First-principles data

VRu2 (Immm, no. 71), keeping the VNi2 lattice by HISS -> lowest zone-center optical phonon frequency (negative if imaginary) 133.2 cm-1
NbRh2Sn (I4/mmm, no. 139) by PBEsol+DMFT -> largest screened d-shell local moment in the paramagnetic phase 0.200 Bohr magnetons, instantaneous d-shell moment (maximum over sites) 1.710 Bohr magnetons, m*/m_band 1.185
BeCd3SeTe3 (Pmm2, no. 25) by DFT-PBEsol -> bulk modulus B 48 GPa
ZrIrAuAl (F-43m) by DFT-r2SCAN -> lowest zone-center optical phonon frequency (negative if imaginary) 15.25 cm-1
Ba3LaO4 (C2/m), -4.5% biaxial strain in the (001) plane by HISS -> computed bandgap 0.0 eV
HfZrGe2O8 (I-4m2), -3% biaxial strain in the (100) plane by DFT-r2SCAN -> static dielectric constant κ 13
Hf2SnS3Se3 (P3m1, no. 156) by r²SCAN+D3(BJ) -> computed direct band gap 1.502 eV
InHCl (I4/mmm, no. 139) by DFT-PBEsol (remark: without LO-TO splitting) -> maximum zone-center phonon frequency (no LO-TO splitting) 4104 cm-1
InSnTe (R-3m, no. 166) by rVV10 -> shear modulus (VRH average) 12.51 GPa, VRH-averaged elastic modulus E 32.47 GPa, stiffness matrix element C11 50.48 GPa, stiffness matrix element C12 18.57 GPa, stiffness matrix element C13 15.40 GPa, stiffness matrix element C33 42.42 GPa
NaSbSe3 (C2/m, no. 12) by HLE17 -> mh* (harmonic average over directions) 0.825 m₀
ordered Sc0.75In0.25N (Pmmm, no. 47), (010) in-plane biaxial strain of +2.4% by HSE12 -> computed direct band gap 2.127 eV
CsRbHOBr (Cm, no. 8) by SCAN0 (remark: doubtful: the cells may differ in a second way, such as a distortion that only some of them made, so their differences needn't come from the stated change) -> computed direct band gap 5.723 eV
ScIrGa2 (Cmcm, no. 63), pressure: 6 GPa by DFT-PBEsol -> density of states within about 0.2 eV of the Fermi energy 0.582 states/eV per atom
ZnMgPtSb (F-43m, no. 216) by DFT (LDA) -> V/N 17 Å3/atom
Ag3TeO4F (P-43m) by SevenNet-0 (machine-learned potential) -> formation energy from the elements -0.6 eV/atom
Sr2AlBiO6 (I4/m, no. 87) by HLE16 -> computed bandgap 0.9 eV